Formula & Case & Theory & Remark & Result \\
\hline
BuSH adsorbed on bare monoclinic ZrO2(-111) & non-dissociative adsorption, θ = 0.75 nm⁻² & r2SCAN+rVV10 & at best metastable, as a reacted form is lower in r2SCAN+rVV10 & deformation energy of the surface 0.16 eV; adsorbate deformation energy 0.06 eV; adsorbate-surface interaction energy E$_{int}$ at the adsorbed geometry -1.48 eV; non-local dispersion part of the adsorption energy -0.44 eV \\
HCOOH on fluorinated anatase-phase TiO$_2$(101) with terminal and bridging F densities of 5.2 and 5.2 nm⁻² & non-dissociative adsorption, θ = 0.86 nm⁻² & r2SCAN+rVV10 & - & deformation energy of the surface 0.98 eV; adsorbate deformation energy 0.10 eV; adsorbate-surface interaction energy E$_{int}$ at the adsorbed geometry -1.64 eV; non-local dispersion part of the adsorption energy -0.25 eV; ΔZPE_ads 0.08 eV; highest harmonic wavenumber of the adsorbate 3417 1/cm \\
SiH$_2$Cl$_2$ on chlorinated α-Al$_2$O$_3$(0001) (5.1 nm⁻² terminal Cl, 5.1 nm⁻² bridging OH) & non-dissociative adsorption, θ = 0.73 nm⁻² & r2SCAN+rVV10 & - & deformation energy of the surface 0.00 eV; adsorbate deformation energy 0.00 eV; adsorbate-surface interaction energy E$_{int}$ at the adsorbed geometry -0.20 eV; non-local dispersion part of the adsorption energy -0.15 eV; ΔZPE_ads 0.01 eV; highest harmonic wavenumber of the adsorbate 2278 1/cm \\
Ti(NMe2)4 adsorbed on a free monolayer of WS2 & coverage 0.72 per nm², intact & r2SCAN+rVV10 & - & deformation energy of the surface 0.00 eV; adsorbate deformation energy 0.04 eV; adsorbate-surface interaction energy E$_{int}$ at the adsorbed geometry -0.71 eV; non-local dispersion part of the adsorption energy -0.57 eV \\